We ran r²SCAN on CoZn (Pmma, no. 51) and found that its net magnetization is 0.00 μ_B/atom.
We ran r²SCAN on Ti2NbAl (Pm, no. 6) and found that its net magnetization is 0.00 μ_B/atom.
We ran r²SCAN on Cu4HfO4 (Immm, no. 71) and found that its net magnetization is 0.00 μ_B/atom.
We ran r²SCAN on Nb2V5Cu3 (P21/m, no. 11) and found that its net magnetization is 0.00 μ_B/atom.
When YFeC2 (Amm2, no. 38) is calculated with r²SCAN, the net magnetization is 0.00 μ_B/atom.
We ran r²SCAN on Fe3IrCd (Cmcm, no. 63) (remark: the magnetic order is undecided) and found that its net magnetization is 1.89 μ_B/atom.
When LiAl2O3F (R-3m) is calculated with r²SCAN, the net magnetization is 0.00 μ_B/atom.
When TiNbO4 (C2/m, no. 12) is calculated with r2SCAN+U, the net magnetization is 0.00 μ_B/atom.